## Hf2TiVO8 (Cm)
CHGNet 0.3.0+D3(BJ) (machine-learned potential) results
lowest Γ-point phonon frequency excluding acoustic modes (imaginary reported as negative): -34.01 cm-1

## PtHfSe₄, 2D form
PET-OMat-S (machine-learned potential) results
lowest Γ-point phonon frequency excluding acoustic modes (imaginary reported as negative): -59.68 cm-1

## wurtzite HgSe
DFT-LDA results
lowest Γ-point phonon frequency excluding acoustic modes (imaginary reported as negative): 28.69 cm-1

## AlPO₄ (I4̄), biaxially strained by -1.5% in the (001) plane
DFT-LDA results
lowest Γ-point phonon frequency excluding acoustic modes (imaginary reported as negative): 146.9 cm-1